Computed values

compound, space group, system, functional, DOS near EF (about ±0.4 eV) [states/eV per atom], spin polarization around the Fermi energy [%], highest spin moment of any atom [μB], strain energy Es [meV per atom], longitudinal stress in uniaxial tension (+) or compression (−) [GPa]
Fe3Pt3PdNi5, Pm, +0.5% uniaxial strain along [100], DFT-PBE, 0.939, -54.17, 3.084, 0.192, 1.092